Calculated properties

Crystal & Symmetry & Case & Method & Remark & Shortest Si–N separation, defect charge +4 [Å] \\
\hline
Al₇BN₈ & Cm, no. 8 & silicon interstitial, an ordered alloy & r2SCAN & the guest may have taken a host atom's site & 1.73 \\